Calculated properties

monoclinic hafnium oxide (space group No. 14), Moᵢ center, charge -1, spin 1/2, about C1 symmetry, nucleus: O with 3 Hf at 2.12 to 2.14 Å and 1 Mo at 2.14 Å, 2.14 Å from the atom with the most spin / HSE06 hybrid DFT / principal ¹⁷O hyperfine value (smallest in size) -1.22 MHz / principal ¹⁷O hyperfine value (middle in size) 2.81 MHz / principal ¹⁷O hyperfine value (largest in size) -17.5 MHz / core-polarization part of the isotropic ¹⁷O hyperfine coupling 2.89 MHz
α-quartz silica, Pt(Si) center, charge +1, spin 1/2, about C2 symmetry, nucleus: O with 1 Si at 1.68 Å and 1 Pt at 1.88 Å, 1.88 Å from the atom with the most spin, mean of 2 alike / HSE06 hybrid DFT (remark: the ground state is unsure) / principal ¹⁷O hyperfine value (smallest in size) 28.5 MHz / principal ¹⁷O hyperfine value (middle in size) 40.1 MHz / principal ¹⁷O hyperfine value (largest in size) -87.2 MHz / core-polarization part of the isotropic ¹⁷O hyperfine coupling 30.2 MHz
rutile germanium dioxide (space group No. 136), v(Ge) center, charge -1, spin 1/2, about Cs symmetry, nucleus: O with 1 O at 1.33 Å and 2 Ge at 1.93 to 2.03 Å, 1.33 Å from the atom with the most spin / HSE06 hybrid DFT (remark: the state is in doubt) / principal ¹⁷O hyperfine value (smallest in size) 8.99 MHz / principal ¹⁷O hyperfine value (middle in size) 14.0 MHz / principal ¹⁷O hyperfine value (largest in size) -79.8 MHz / core-polarization part of the isotropic ¹⁷O hyperfine coupling 23.0 MHz
rutile tin dioxide (space group No. 136), v(O)–v(Sn) pair, charge -1, spin 1/2, about C1 symmetry, nucleus: O with 2 Sn at 2.07 to 2.09 Å, with the most spin / HSE06 hybrid DFT / principal ¹⁷O hyperfine value (smallest in size) 81.3 MHz / principal ¹⁷O hyperfine value (middle in size) 85.3 MHz / principal ¹⁷O hyperfine value (largest in size) -319 MHz / core-polarization part of the isotropic ¹⁷O hyperfine coupling 115 MHz
wurtzite ZnO (space group P63mc), Cu on Zn's site next to F on O's site, charge +1, spin 1/2, about Cs symmetry, nucleus: O with 1 Cu at 1.90 Å and 3 Zn at 1.99 to 2.00 Å, 1.9 Å from the atom with the most spin / HSE06 hybrid DFT / principal ¹⁷O hyperfine value (smallest in size) -23.6 MHz / principal ¹⁷O hyperfine value (middle in size) -23.7 MHz / principal ¹⁷O hyperfine value (largest in size) -75.9 MHz / core-polarization part of the isotropic ¹⁷O hyperfine coupling 13.9 MHz
monoclinic zirconia, Cᵢ center, charge +1, spin 1/2, about C1 symmetry, nucleus: O with 1 C at 1.40 Å and 3 Zr at 2.18 to 2.35 Å, 1.4 Å from the atom with the most spin / HSE06 hybrid DFT (remark: this charge is never the stable one) / principal ¹⁷O hyperfine value (smallest in size) 1.90 MHz / principal ¹⁷O hyperfine value (middle in size) 3.73 MHz / principal ¹⁷O hyperfine value (largest in size) -41.1 MHz / core-polarization part of the isotropic ¹⁷O hyperfine coupling 10.1 MHz
α-Al2O3 (space group R-3c), Cu on Al's site, charge -1, spin 1/2, about C1 symmetry, nucleus: O with 3 Al at 1.83 to 1.94 Å and 1 Cu at 1.92 Å, 1.92 Å from the atom with the most spin, mean of 2 alike / HSE06 hybrid DFT / principal ¹⁷O hyperfine value (smallest in size) -29.7 MHz / principal ¹⁷O hyperfine value (middle in size) -29.8 MHz / principal ¹⁷O hyperfine value (largest in size) -67.8 MHz / core-polarization part of the isotropic ¹⁷O hyperfine coupling 9.39 MHz
rutile titanium dioxide, Fe(Ti) center, charge +1, spin 3/2, about C2v symmetry, nucleus: O with 2 Ti at 1.91 Å and 1 Fe at 2.04 Å, 2.04 Å from the atom with the most spin / HSE06 hybrid DFT (remark: this charge is never the stable one; the ground state is unsure) / principal ¹⁷O hyperfine value (smallest in size) -0.40 MHz / principal ¹⁷O hyperfine value (middle in size) -2.19 MHz / principal ¹⁷O hyperfine value (largest in size) -3.11 MHz / core-polarization part of the isotropic ¹⁷O hyperfine coupling -0.80 MHz
monoclinic InGaZnO₄ (IGZO) (space group No. 10), Hf(In)–v(Ga) pair, Ga and Zn ordered in rows, charge -1, spin 1/2, on the In site with 6 O at a mean 2.19 Å, about C1 symmetry, nucleus: O with 2 Ga at 1.90 to 1.91 Å and 1 Zn at 1.99 Å, 2.61 Å from the atom with the most spin / HSE06 hybrid DFT / principal ¹⁷O hyperfine value (smallest in size) -0.06 MHz / principal ¹⁷O hyperfine value (middle in size) 0.21 MHz / principal ¹⁷O hyperfine value (largest in size) -17.4 MHz / core-polarization part of the isotropic ¹⁷O hyperfine coupling 4.41 MHz
beta-silicon nitride, O(N)–P(Si) pair, charge -1, spin 1/2, on the N site with 3 Si at a mean 1.73 Å, about C1 symmetry, nucleus: O with 2 Si at 1.63 Å, part of the defect, 3.57 Å from the atom with the most spin / HSE06 hybrid DFT (remark: this charge is never the stable one) / principal ¹⁷O hyperfine value (smallest in size) -0.51 MHz / principal ¹⁷O hyperfine value (middle in size) -0.55 MHz / principal ¹⁷O hyperfine value (largest in size) -1.13 MHz / core-polarization part of the isotropic ¹⁷O hyperfine coupling 0.02 MHz
bixbyite In2O3 (space group Ia-3), N on O's site next to Si on In's site, charge +3, spin 1/2, on the In site with 6 O at a mean 2.19 Å, about C1 symmetry, nucleus: O with 1 N at 1.36 Å and 2 In at 2.31 to 2.35 Å, 1.36 Å from the atom with the most spin / HSE06 hybrid DFT / principal ¹⁷O hyperfine value (smallest in size) 12.0 MHz / principal ¹⁷O hyperfine value (middle in size) 16.2 MHz / principal ¹⁷O hyperfine value (largest in size) -92.5 MHz / core-polarization part of the isotropic ¹⁷O hyperfine coupling 28.2 MHz
monoclinic ordered Hf₀.₅Zr₀.₅O₂ (space group No. 7), Fe(Hf) center, polar orthorhombic phase, Hf and Zr in alternate (001) planes, charge -1, spin 5/2, about C1 symmetry, nucleus: O with 1 Fe at 2.10 Å, 2 Zr at 2.13 to 2.29 Å and 1 Hf at 2.23 Å, 2.1 Å from the atom with the most spin / HSE06 hybrid DFT / principal ¹⁷O hyperfine value (smallest in size) -6.55 MHz / principal ¹⁷O hyperfine value (middle in size) -6.96 MHz / principal ¹⁷O hyperfine value (largest in size) -13.9 MHz / core-polarization part of the isotropic ¹⁷O hyperfine coupling 2.08 MHz
cubic C (carbon) (space group No. 227), O(C) center, charge +1, spin 1/2, about C3v symmetry, nucleus: O with 3 C at 1.53 Å, part of the defect, 2.11 Å from the atom with the most spin / HSE06 hybrid DFT / principal ¹⁷O hyperfine value (smallest in size) -179 MHz / principal ¹⁷O hyperfine value (middle in size) -179 MHz / principal ¹⁷O hyperfine value (largest in size) -212 MHz / core-polarization part of the isotropic ¹⁷O hyperfine coupling 5.99 MHz
β-gallium oxide (space group No. 12), Nᵢ center, charge +2, spin 1/2, about C1 symmetry, nucleus: O with 1 N at 1.30 Å and 2 Ga at 1.99 to 2.17 Å, 1.3 Å from the atom with the most spin / HSE06 hybrid DFT / principal ¹⁷O hyperfine value (smallest in size) 13.0 MHz / principal ¹⁷O hyperfine value (middle in size) 14.8 MHz / principal ¹⁷O hyperfine value (largest in size) -69.4 MHz / core-polarization part of the isotropic ¹⁷O hyperfine coupling 20.3 MHz
cubic yttrium oxide, v(O)–v(O) pair, charge -1, spin 1/2, about C2 symmetry, nucleus: O with 4 Y at 2.22 to 2.34 Å, 2.34 Å from the atom with the most spin, mean of 2 alike / HSE06 hybrid DFT / principal ¹⁷O hyperfine value (smallest in size) -3.60 MHz / principal ¹⁷O hyperfine value (middle in size) -4.04 MHz / principal ¹⁷O hyperfine value (largest in size) -10.9 MHz / core-polarization part of the isotropic ¹⁷O hyperfine coupling 1.40 MHz
tetragonal HfSiO₄ (hafnium silicate) (space group No. 141), Al(Si) center, charge +1, spin 1, about C2 symmetry, nucleus: O with 1 Si at 1.63 Å and 2 Hf at 2.11 to 2.32 Å, 2.75 Å from the atom with the most spin, mean of 2 alike / HSE06 hybrid DFT (remark: a lower, rearranged state exists) / principal ¹⁷O hyperfine value (smallest in size) 0.40 MHz / principal ¹⁷O hyperfine value (middle in size) 0.64 MHz / principal ¹⁷O hyperfine value (largest in size) -9.16 MHz / core-polarization part of the isotropic ¹⁷O hyperfine coupling 2.62 MHz